When the IrCuAl₄ (1 0 0) surface (I422, tetragonal) (9.0 Å thick) is calculated with DFT-PBEsol, the vacuum work function is 4.25 eV.
When a 2D sheet of InGaSSe (Cm, monoclinic) (1 ML) is calculated with vdW-DF2, the theoretical smallest valence-to-conduction band gap at the same k-point is 1.882 eV.
We ran HSE06@PBE on a 2D sheet of AsSbSTe₂ (with +1.5% equibiaxial strain applied in the sheet plane) (remark: doubtful) and found that its ionisation energy is 6.10 eV.
We ran DFT (r2SCAN) on A15 Nb₃Al and found that its electronic DOS in a window of about ±0.4 eV centered on the Fermi energy is 1.202 states/eV per atom.
When the (100) surface of rutile TiO2 (P42/mnm) (6.9 Å film) is calculated with optB86b-vdW (remark: doubtful: it includes the strain energy of another functional's geometry), the surface formation energy is 1.15 J m-2. As measured, TiO2 (rutile, P42/mnm) has a mean surface energy of 2.2 J/m² (calorimetry).
We ran MACE-MPA-0+D3(BJ) (machine-learned potential) on the AlNbO₄ (0 1 0) surface (Pnc2, orthorhombic) (6.9 Å thick) and found that its surface formation energy is 1.90 J m-2.
We ran DFT-PBE on Ga₄Al₂SbPAs₄ (C2, monoclinic) (remark: doubtful: it includes the strain energy of another functional's geometry) and found that its enthalpy of formation is -0.35 eV atom⁻¹.
We ran DFT (r2SCAN) on ScBi3O4Se2 (Amm2) (remark: doubtful: it includes the strain energy of another functional's geometry) and found that its enthalpy of formation is -1.56 eV atom⁻¹.
When a neutral Ga interstitial in Ga2AsBi (R3m) (28-atom cell) is calculated with DFT (LDA), the electronic DOS in a window of about ±0.4 eV centered on the Fermi energy is 0.151 states/eV per atom.
When the Zn₅SSe₄ (1 0 0) surface (I-4m2, tetragonal) (5.9 Å thick) is calculated with DFT-PBEsol, the ionisation energy is 5.67 eV.
When FePt₂Ni₂ (R-3m, rhombohedral) is calculated with DFT-PBEsol, the theoretical Eg is 0.00 eV.
We ran DFT (LDA) on the OsS₂ (1 0 0) surface (Pnnm, orthorhombic) (13.5 Å thick) and found that its vacuum work function is 5.15 eV.